Computed values

crystal	system	method	remark	frozen-atom removal energy (to take neutral HfBr far away with every atom frozen) [eV]
reconstruction of clean monoclinic HfO2(001) in which 2 Br were then put in place of O at 0.9 per nm²	recoil ejection of HfBr from the surface, kick along the outward normal to the group HfBr as a whole with ligands that it shared with its neighbours, which has 4 Hf-O and 1 Hf-Br bonds to the surface and whose Hf lies 1.93 Å below the highest atom, 1.06 nm² cell at 0 K	PBEsol on r2SCAN geometries	not checked against measurements	18.80